{"compound": "Si₄O₅N₂ on (001)-oriented Si", "system": "Si atom (bonded to 1 F at 1.58 Å, 2 O at 1.64 to 1.66 Å and 1 N at 1.76 Å; bonded to the added F; 2.5 Å into the amorphous Si4O5N2 from the interface) at an O vacancy with added 2 F (charge 0; 1.5 Å into the amorphous Si4O5N2 from the interface) in a stack", "method": "PBEsol ΔSCF on HSE06 geometries", "remark": "atoms' shifts narrowly missed their lab check; one small model of the interface; the frozen core made Si's shifts 12% too large in test molecules", "Si 2p core-level shift (CLS) referenced to the same atom in the defect-free cell [eV]": 0.36, "initial-state term of ΔEB(Si 2p) relative to the same atom in the defect-free model [eV]": 0.11, "final-state term of ΔEB(Si 2p) relative to the same atom in the defect-free model [eV]": 0.25}
{"compound": "orthorhombic Hf0.5Zr0.5O2(100) on amorphous SiO2", "system": "Si atom (bonded to 3 O at 1.63 to 1.70 Å and 1 Al at 2.53 Å; bonded to the added Al; at the interface) at an O vacancy with 2 Al in place of Hf and Zr beside it (charge -2; 1.0 Å into the orthorhombic Hf0.5Zr0.5O2 from the interface) in a stack", "method": "PBEsol ΔSCF on HSE06 geometries", "remark": "atoms' shifts narrowly missed their lab check; one small model of the interface; the alloy is an ordered stand-in; the frozen core made Si's shifts 12% too large in test molecules", "Si 2p core-level shift (CLS) referenced to the same atom in the defect-free cell [eV]": -1.77, "initial-state term of ΔEB(Si 2p) relative to the same atom in the defect-free model [eV]": -1.39, "final-state term of ΔEB(Si 2p) relative to the same atom in the defect-free model [eV]": -0.38}
{"compound": "4H-SiC with SiO₂ films on its polar faces", "system": "Si atom (bonded to 3 O at 1.64 Å and 1 Si at 2.41 Å; 1.4 Å from the defect's centre; 2.6 Å into the amorphous SiO2 from the interface at the Si face (0001) of 4H-SiC) at an O vacancy (charge +2; 2.7 Å into the amorphous SiO2 from the interface at the Si face (0001) of 4H-SiC) in a stack", "method": "PBEsol ΔSCF on HSE06 geometries", "remark": "atoms' shifts narrowly missed their lab check; one small model of the interface; the frozen core made Si's shifts 12% too large in test molecules; not converged with the cell's size", "Si 2p core-level shift (CLS) referenced to the same atom in the defect-free cell [eV]": -0.20, "initial-state term of ΔEB(Si 2p) relative to the same atom in the defect-free model [eV]": 0.23}
{"compound": "SiO2 on Si(001) (model 2)", "system": "Si atom (bonded to 2 O at 1.61 to 1.62 Å, 1 Cl at 2.04 Å and 1 Si at 2.36 Å; bonded to the added Cl; 0.8 Å into the Si from the interface) at a regular Si-Si bond with added Cl (charge 0; spin moment 1 μB; 1.0 Å into the Si from the interface) in a stack", "method": "r2SCAN ΔSCF on HSE06 geometries", "remark": "atoms' shifts narrowly missed their lab check; one small model of the interface; the mean of any spin-split line; the named bond stays whole, and another breaks; the frozen core made Si's shifts 12% too large in test molecules", "Si 2p core-level shift relative to the mean binding energy inside defect-free Si [eV]": 2.51}
{"compound": "layer of (001)-oriented m-HfO₂ with an amorphous SiO₂ underlayer", "system": "Si atom (bonded to 4 O at 1.58 to 1.80 Å; 3.1 Å from the defect's centre; 3.8 Å into the amorphous SiO2 from the interface) at an O vacancy (charge +2; 2.0 Å into the amorphous SiO2 from the interface) in a stack", "method": "HSE06 ΔSCF", "remark": "atoms' shifts narrowly missed their lab check; one small model of the interface; atoms move off their sites; the frozen core made Si's shifts 12% too large in test molecules", "ΔEB(Si 2p) referenced to the average line position inside the a-SiO₂ layer without the defect [eV]": 1.56}
{"compound": "HfO₂/SiO₂ gate stack on Si₀.₇₅Ge₀.₂₅(001) biaxially strained to Si", "system": "Si atom (bonded to 1 H at 1.55 Å, 2 Si at 2.36 to 2.38 Å and 1 P at 2.37 Å; bonded to the added H and P; 1.3 Å into the Si0.75Ge0.25 from the Si0.75Ge0.25/SiO2 interface at the channel's upper face) at P on Si's site with added H (charge 0; 1.9 Å into the Si0.75Ge0.25 from the Si0.75Ge0.25/SiO2 interface at the channel's upper face) in a stack", "method": "PBEsol ΔSCF on HSE06 geometries", "remark": "atoms' shifts narrowly missed their lab check; one small model of the interface; the alloy is an ordered stand-in; the frozen core made Si's shifts 12% too large in test molecules", "Si 2p XPS chemical shift relative to the average binding energy inside defect-free Si₀.₇₅Ge₀.₂₅ [eV]": 0.21, "Si 2p binding energy shift due to initial-state effects, relative to the line averaged over the Si₀.₇₅Ge₀.₂₅ interior before the defect is introduced [eV]": 0.04, "core-hole relaxation part of the Si 2p chemical shift with respect to the mean line inside the defect-free Si₀.₇₅Ge₀.₂₅ [eV]": 0.17}
{"compound": "4H-silicon carbide", "system": "complex of Cl at the C position and Sc at the Si position (ClC–ScSi), 4H polytype, charge 0, on the C site with 4 Si at 1.89 Å and the Si site with 4 C at 1.88 to 1.89 Å, atom: Si with 3 C at 1.85 Å and 2 Si at 2.43 to 2.45 Å, 2.7 Å from the defect", "method": "HSE06 ΔSCF on r2SCAN geometries", "remark": "such values missed their lab check; the frozen core may make Si's shifts 10 to 20% too large", "Si 2p binding energy shift with respect to the corresponding site in the pristine bulk [eV]": -1.44, "Si 2p core-level binding energy shift relative to the average over Si sites in the perfect crystal [eV]": -1.42}
{"compound": "SiO₂-on-Si₃N₄ structure", "system": "Si atom (bonded to 4 N at 1.73 to 1.80 Å; 1.7 Å from the defect's centre; 3.8 Å into the amorphous Si3N4 from the interface) at an N dangling bond (backed by two Si) (charge 0; spin moment 1 μB; 4.4 Å into the amorphous Si3N4 from the interface) in a stack", "method": "HSE06 ΔSCF", "remark": "atoms' shifts narrowly missed their lab check; one small model of the interface; the mean of any spin-split line; the frozen core made Si's shifts 12% too large in test molecules", "Si 2p core-level shift (CLS) referenced to the same atom in the defect-free cell [eV]": -0.21}
{"compound": "Si₃N₄ on the polar planes of Al₀.₂₅Ga₀.₇₅N", "system": "Si atom (bonded to 4 N at 1.68 to 1.85 Å; 2.4 Å from the defect's centre; 1.6 Å into the amorphous Si3N4 from the interface at the N face (000-1) of Al0.25Ga0.75N) at an N vacancy (charge +3; 0.8 Å into the Al0.25Ga0.75N from the interface at the N face (000-1) of Al0.25Ga0.75N) in a stack", "method": "r2SCAN ΔSCF on HSE06 geometries", "remark": "atoms' shifts narrowly missed their lab check; one small model of the interface; a final state kept from drawing electrons into an empty level; the frozen core made Si's shifts 12% too large in test molecules", "Si 2p core-level shift (CLS) referenced to the same atom in the defect-free cell [eV]": 1.55}